{"formula": "clean strained-Si (001) surface (2×1, −1.5% in-plane strain)", "case": "reaction Ga (adatom) + Si (top layer) → Ga (top layer) + Si (adatom) (an adatom's exchange into the top layer), 2.29 nm² cell", "xc": "r2SCAN+rVV10", "remark": "not checked against measurements", "energy change of the reaction [eV]": 0.59}
{"formula": "Si(OSiH3)F2–OSiH3 + H3O⁺(aq) (Si–O acid hydrolysis, SiO2 cluster model)", "case": "2 further explicit waters, etchant at 1 mol/L, an alternative to the lowest path found, associative path", "xc": "ωB97M-V/C-PCM//B3LYP-D4", "remark": "this method missed its lab check; probably too high, as the hydronium must stay beside the bond", "Gibbs free energy of activation ΔG‡ at 25 °C for the greatest climb from the reactants or any previously reached minimum [kJ mol⁻¹]": 94.2}
{"formula": "HfO2 in the orthorhombic Pbcn structure with 12.5% Cr on the cation sublattice and 3.12% charge-compensating vacancies on the O sublattice", "case": "stress-free, one quasi-random Hf28Cr4O62 cell", "xc": "PBEsol", "remark": "not checked against measurements", "energy relative to the polar o-phase (Pca2_1) [meV per formula unit]": 38.4}
{"formula": "β-Si3N4", "sg": "P63/m", "case": "Sc on Si's site, charge 0, spin 1/2, about Cs symmetry, nucleus: N with 2 Si at 1.74 Å and 1 Sc at 2.06 Å, with the most spin", "xc": "r2SCAN on HSE06 geometries", "¹⁴N quadrupole coupling constant e²qQ/h [MHz]": 3.92, "spin-up minus spin-down electron count in the atom's Voronoi cell [electrons]": 0.601}
{"formula": "CH2CH2I(ads) on Ru(0001) at a preadsorbed TMM coverage of 2.9 nm⁻²", "case": "1.02 nm² cell, tmm: trimethylenemethane", "xc": "optB88-vdW//rev-vdW-DF2", "remark": "the same calculation in rev-vdW-DF2 missed its lab check on clean surfaces; an adsorbed state may be short-lived", "formation energy taking CH4(g), HI(g) and H2(g) as reference states [eV]": 1.96}
{"formula": "Si0.5Ge0.5(100)(2×1) surface with one chlorine atom bonded to each end of every dimer", "case": "surface Si atom (bonded to Cl and 2 Ge, and to O of the adsorbate; 1.7 Å below the adsorbate-free surface's top heavy atom) beside reacted N2O (split into N2 (with no bond to the surface) and O (on Si)), coverage 0.82 per nm²", "xc": "r2SCAN ΔSCF on r2SCAN+rVV10 geometries", "remark": "one random arrangement of the alloy; other products may be lower", "Si 2p3/2 core-level binding energy (CLBE, from the surface's pre-adsorption vacuum level, aligned to one measured peak) [eV]": 106.89, "binding energy offset of the silicon 2p3/2 photoemission peak from the substrate's own peak [eV]": 1.58, "initial-state Si 2p3/2 chemical shift referenced to the substrate signal [eV]": 0.99, "final-state contribution to the Si 2p3/2 core-level shift relative to the substrate peak [eV]": 0.59}
{"formula": "bare Mo(110) slab", "case": "Br atom (in Br4Ti; bonded to Ti, and to Mo of the surface; one of 2 alike) of reacted TiBr4 (split into Br2Ti (on Mo) and 2 × Br (on Mo)), coverage 0.89 per nm²", "xc": "RPBE ΔSCF on r2SCAN+rVV10 geometries", "remark": "not checked against measurements; other products may be lower", "ΔBE(Br 3d5/2) vs. Br bonded to Ti in TiBr4(g) (adsorbate-free surface work function Φ added) [eV]": -2.12}
{"formula": "HfZrO4", "sg": "Pc, monoclinic", "case": "(C_O + Al_Zr) complex, polar orthorhombic phase, Hf and Zr in alternate (001) planes, charge 0, spin 1/2, on the O site with 1 Hf and 2 Zr at a mean 2.11 Å, about C1 symmetry, nucleus: Zr with 7 O at 2.11 to 2.29 Å, 3.09 Å from the atom with the most spin", "xc": "DD-PBE0 on HSE06 geometries", "quadrupole interaction constant eQV_zz/h for zirconium-91 [MHz]": 15.6, "spin-up minus spin-down electron count in the atom's Voronoi cell [electrons]": 0.010}
{"formula": "first transition state in the aqueous cleavage of the Si-O bond of Si(CH3)2(OH)-OSi(OH)3 (a cluster model of a low-k organosilicate) by H3PO4 with H3O⁺", "case": "3 further explicit waters, etchant at 1 mol/L, its parts already together, associative path; at this point: Si-O forms", "xc": "ωB97M-V/SMD//B3LYP-D4", "WBI of the Si–O bond to the leaving group": 0.72, "q_IAO(central Si) [e]": 1.67, "net atomic charge of the leaving O from IAO population analysis [e]": -1.00, "WBI of the forming Si–O bond": 0.20}
{"formula": "clean (110) surface of Nb", "case": "reaction SiH2Cl2 → SiH2Cl* + Cl* (dissociative adsorption), 1.23 nm² cell", "xc": "r2SCAN+rVV10", "remark": "not checked against measurements", "energy of the product at the best site found, relative to the separated reactants [eV]": -3.97}
{"formula": "amorphous In-Zn-O with In:Zn = 1:1", "case": "O atom (bonded to 2 In and 2 Zn; 3.03 Å from the defect) at interstitial H (charge +1; as a hydroxyl; nearest metals Zn at 2.3 Å, Zn at 2.3 Å, Zn at 2.6 Å, In at 2.6 Å and In at 2.8 Å)", "xc": "HSE06 on r2SCAN geometries", "remark": "such values missed their lab check; a learned potential made the glass", "oxygen-17 quadrupolar coupling C_Q [MHz]": -2.13}
{"formula": "Ni(tmeda)(CH3)Cl* + H* -> Ni(tmeda)Cl* + CH4* on the (111) surface of nickel", "case": "tmeda: tetramethylethylenediamine", "xc": "RPBE//rev-vdW-DF2", "remark": "only an estimate, as no saddle converged; further bonds break past the saddle", "activation energy relative to the separately adsorbed reactants [eV]": 1.03}
{"formula": "polar orthorhombic (Pca21) Hf0.5Zr0.5O2 with Be on 3.12% of the cation sites and compensating vacancies on 1.56% of the O sites", "case": "clamped to the polar phase's (001) plane at -2% biaxial strain, in its own lowest orientation, one quasi-random Zr16Hf15BeO63 cell", "xc": "LDA", "remark": "not checked against measurements", "shortest axis of the pseudocubic unit cell [Å]": 4.895, "intermediate pseudo-cubic cell parameter [Å]": 5.087, "maximum pseudocubic lattice parameter [Å]": 5.216}
{"formula": "intermediate in aqueous HCl cleavage of the Ti-N bond of TiF3-NH2, a cluster model of an oxidised Ti nitride surface", "case": "3 further explicit waters, etchant at 1 mol/L, its parts already together, a path on which the metal first binds the new group; at this point: with the bond whole and a new group other than water on the metal", "xc": "B3LYP-D4/C-PCM", "Ti–N distance to the leaving group [Å]": 2.205}
{"formula": "fluorinated (-111)-oriented slab of monoclinic HfO2 with 18.3 × 10¹⁴ fluorine atoms per cm²", "case": "ligand transfer F* + Al(CH3)3 → CH3* + AlF(CH3)2, which hands CH3 to a top Hf atom (originally bonded to 5 F and 3 O; already with 1 CH3 in place of as many F), 1.31 nm² cell", "xc": "HSE06-D3(BJ)//r2SCAN+rVV10", "remark": "not checked against measurements; a surface atom is also pulled from its site; the product has a lower form; the starting surface has a lower form; the surface is metastable, as it has a lower form", "net reaction energy including product desorption, relative to the separated reactants [eV]": 0.75, "product desorption energy [eV]": 2.47}
{"formula": "SiO2(101) (α-cristobalite, 4.9 single silanols/nm²)", "case": "band of the umbrella of CH3 bonded to In (2 modes per cell) at the reacting site after the step Hf-O-H* + InMe3 → Hf-O-InMe2* + CH4 (earlier: HfCl4 binds at O-H and loses Cl as HCl, then H2O replaces the grafted group's Cl with OH, releasing HCl (three times)), 1.6 nm² cell", "xc": "r2SCAN+rVV10", "remark": "not checked against measurements; the product may have lower forms", "infrared intensity I⊥ (per cell, field perpendicular to the surface plane) [km/mol]": 0.3}
{"formula": "the aqueous equilibrium [RuI(H2O)5]²⁺ + I⁻ ⇌ [RuI2(H2O)4]⁺ + H2O", "xc": "ωB97M-V/C-PCM//B3LYP-D4 with no outer waters", "remark": "the same calculation in ωB97M-V/SMD missed its lab check", "log10 of the complex formation constant at 25 °C": 11.5}
{"formula": "Zn-alloyed rock-salt MgO containing 4 Zn in place of Mg per 16 formula units", "case": "one quasi-random cell, stress-free, space group Fmm2", "xc": "r2SCAN+rVV10", "remark": "not checked against measurements", "effective coordination number (ECN) of zinc": 6, "largest deviation of Zn from its ideal lattice site [Å]": 0.01, "largest deviation of O from its ideal lattice site [Å]": 0.04}
{"formula": "amorphous multicomponent oxide with In, Ga and Zn cations in a mole ratio of 3:2:1", "case": "O atom (bonded to 2 In and 2 Ga; 2.64 Å from the defect) at an O vacancy holding one H (charge +1; as H on metal; the missing O was bonded to 1 In, 1 Ga and 1 Zn; nearest metals Ga at 1.8 Å, Zn at 1.9 Å, In at 2.3 Å, Ga at 3.2 Å and Ga at 3.5 Å)", "xc": "r²SCAN", "remark": "not checked against measurements; a learned potential made the glass; without the cell's charged background, about 0.2 eV higher per unit of positive charge; with the core hole its sign may differ", "initial-state oxygen 1s core-electron binding energy minus its mean value in the film without defects [eV]": 0.01, "O 1s BE shift (initial state only, same atom, defective minus pristine) [eV]": 0.02}
{"formula": "Co-doped Σ9 (114)[1-10] symmetric tilt grain boundary of fcc Ir", "case": "one solute atom per 1.25 nm²", "xc": "r²SCAN", "remark": "this method missed its lab check", "energy change on moving the solute from a substitutional site in bulk Ir to the most stable segregation site [eV]": -0.22}
{"formula": "parallel BN bilayer along the Ab Bc → Ab Ca sliding path", "case": "sites lettered from the bottom, anions in capitals", "xc": "optB86b-vdW", "remark": "not checked against measurements; this method probably binds layers somewhat too strongly", "interlayer adhesion energy [meV Å⁻²]": 24.11, "potential energy barrier for sliding one layer over the other [meV per unit cell]": 4.41, "sliding barrier per area ΔE/A [meV Å⁻²]": 0.808}
{"formula": "the reaction 4 ZrCpCl3(g) + 6 H2(g) + 2 SiH4(g) → ZrSi2(s) + 3 ZrCl4(g) + 10 C2H4(g)", "xc": "r2SCAN+rVV10//rev-vdW-DF2", "remark": "this method missed its lab check, putting depositions too far uphill", "E_elec(products) − E_elec(reactants) [eV]": 3.25, "Gibbs free energy change at 200 °C for gaseous reactants and products each at 1 bar [eV]": 2.58, "Gibbs free energy change at 300 °C for gaseous reactants and products each at 1 bar [eV]": 2.20, "Gibbs free energy change at 400 °C for gaseous reactants and products each at 1 bar [eV]": 1.86}
{"formula": "amorphous In-Zn oxide (In:Zn = 1:5)", "case": "In atom (neighbours O at 2.13, 2.15, 2.17 and 2.32 Å; H at 2.22 Å; nearest metal Zn at 2.79 Å; 2.15 Å from the defect) with the most spin in its sphere at an O vacancy holding one H (charge 0; as H on metal; the missing O was bonded to 2 In and 1 Zn; nearest metals Zn at 2.0 Å, In at 2.1 Å, In at 2.6 Å, Zn at 2.8 Å and Zn at 3.0 Å)", "xc": "r²SCAN", "remark": "a learned potential made the glass; it may ionize in a larger cell; this form is never the stable one in HSE06", "integrated s spin density within the atom's PAW sphere [electrons]": 0.078, "p contribution to the atom's net spin in its projector augmented-wave (PAW) sphere [electrons]": 0.060, "on-site d spin population (PAW sphere) [electrons]": 0.008}
{"formula": "polar orthorhombic (Pca21) Hf0.5Zr0.5O2 with Zn on 6.25% of the cation sites and W on 6.25% of the cation sites", "case": "stress-free, one quasi-random Hf14Zr14Zn2W2O64 cell, uniform polarization reversal with oxygen crossing the cation planes, through Pbcm", "xc": "r2SCAN+rVV10", "mean anion displacement between the two polarization states, relative to the cations [Å]": 0.713, "effective charge per anion over the polarization reversal path [e]": -2.01}
{"formula": "an adlayer of CH2CHCH2 on Al-terminated Ni2Al3(10-11)", "case": "1.21 nm² cell", "xc": "optB88-vdW//rev-vdW-DF2", "remark": "not checked against measurements", "adsorbate formation energy averaged over the layer, 0.8 nm⁻², with chemical potentials set by CH4(g) and H2(g) [eV]": 1.49, "adsorbate formation energy averaged over the layer, 1.7 nm⁻², with chemical potentials set by CH4(g) and H2(g) [eV]": 1.62, "adsorbate formation energy averaged over the layer, 2.5 nm⁻², with chemical potentials set by CH4(g) and H2(g) [eV]": 1.69, "adsorbate formation energy averaged over the layer, 3.3 nm⁻², with chemical potentials set by CH4(g) and H2(g) [eV]": 1.88, "adsorbate formation energy averaged over the layer, 4.1 nm⁻², with chemical potentials set by CH4(g) and H2(g) [eV]": 2.09, "adsorbate formation energy averaged over the layer, 5.0 nm⁻², with chemical potentials set by CH4(g) and H2(g) [eV]": 2.27}
{"formula": "amorphous multicomponent oxide with In, Ga and Zn cations in a mole ratio of 2:3:1", "case": "Ga atom (bonded to 4 O at 1.78 to 1.87 Å), defect-free, quenched sample 4", "xc": "r2SCAN with semicore states", "remark": "such values missed their lab check; a learned potential made the glass", "⁷¹Ga NMR quadrupolar coupling parameter C_Q [MHz]": -16.7}
{"formula": "amorphous In-Ga-Zn oxide (In:Ga:Zn = 4:1:1)", "case": "In atom (bonded to 6 O; 3.58 Å from the defect) at an O vacancy (charge +2; the missing O was bonded to 3 In and 1 Ga; nearest metals Ga at 2.3 Å, In at 2.6 Å, In at 2.6 Å, In at 2.6 Å and Zn at 2.7 Å)", "xc": "HSE06 on r2SCAN geometries", "remark": "such values missed their lab check, which had only other elements; a learned potential made the glass", "C_Q(¹¹⁵In) [MHz]": 232}
{"formula": "polar Pca2₁ HfO2 with cation-site fractions of 6.25% Mg and 6.25% W", "case": "stress-free, one quasi-random Hf28Mg2W2O64 cell, uniform polarization reversal through the tetragonal structure", "xc": "r2SCAN+rVV10", "remark": "the tetragonal structure is distorted", "mean anion displacement between the two polarization states, relative to the cations [Å]": 0.556, "effective charge per anion over the polarization reversal path [e]": -1.98}
{"formula": "OH-terminated amorphous InGaZnO4 (6.9 OH nm⁻²)", "case": "Ta atom (in C8H19N2Ta; bonded to 2 N, and to 3 O of the surface) of the adsorbed product of the step O-H* + O-Ta(NtBu)(NEt2)2* → (O)2Ta(NtBu)(NEt2)* + HNEt2 (earlier: Ta(NtBu)(NEt2)3 binds at O-H and loses NEt2 as HNEt2), coverage 0.86 per nm²", "xc": "HSE06 ΔSCF on r2SCAN+rVV10 geometries", "remark": "its lab check passed, but had no case like this; one small patch, and a learned potential made the glass; the surface is metastable, as it has a lower form; its calibration, in a metal, may not carry over; the product may have lower forms; less sure for a transition metal in a compound", "Ta 4f7/2 core-level binding energy (CLBE, from the surface's pre-adsorption vacuum level, aligned to one measured peak) [eV]": 28.71}
{"formula": "single oxygen vacancy near the interface between (100)-oriented orthorhombic Hf0.5Zr0.5O2 and the amorphous Al2O3 beneath it", "case": "0.1 Å into the amorphous Al2O3 from interface 2, at a site bonded to 2 Al + 1 Hf + 1 Zr", "xc": "TASK", "remark": "one site in one model; the same calculation in HSE06 missed its lab check", "spacing of the (q/q−1) and (q+1/q) charge transition levels, U_eff = ε(q/q−1) − ε(q+1/q), at q = 0 [eV]": 0.79}
{"formula": "cubic GaP", "case": "point defect As_Ga, net spin 1 μB at charge +1 and 0 μB at charge 0", "xc": "HSE06", "(+/0) thermodynamic transition level above the valence band edge [eV]": 1.17, "(+/0) thermodynamic transition level below the conduction band edge [eV]": 1.08}
{"formula": "diamond-cubic Ge", "sg": "Fd-3m, cubic", "case": "(V_Ge + Ga_Ge) complex, at the measured lattice, charge -2, spin 1/2, about Cs symmetry, nucleus: Ge with 4 Ge at 2.45 to 2.52 Å, 2.52 Å from the atom with the most spin, mean of 2 alike", "xc": "DD-PBE0 on HSE06 geometries", "remark": "probably depends on the cell's size; sensitive to the k-mesh; rough, as it's sensitive to the k-mesh; the isotropic part lacks core polarization", "a_iso(⁷³Ge) [MHz]": -16.0, "⁷³Ge dipolar hyperfine constant T (A∥ = a_iso + 2T) [MHz]": -2.88}